Formula & System & Method & Remark & Weight of Nb-centered 5s orbitals in the relaxed anion's excess-electron orbital [%] & Weight of Nb-centered 4d orbitals in the relaxed anion's excess-electron orbital [%] & r$_{rms}$ (added-electron orbital, anion at its optimized geometry) [Å] \\
\hline
gaseous NbFCl & name: chlorofluoroniobium & ωB97M-V//ωB97X-D3(BJ) & a ground state's spin is unsure & 68 & 30 & 2.2 \\